DFT results

HISS predicts that Fe replacing Hf in monoclinic HfO$_{2}$ (total magnetic moment 5 μB for q = -1 and 4 μB for q = -2) (remark: the host also self-traps holes; such values missed their lab check) has a vertical emission energy if radiative (hole capture at charge -2) of 2.80 eV and a vertical photoionization energy (hole release from charge -1) of 4.88 eV.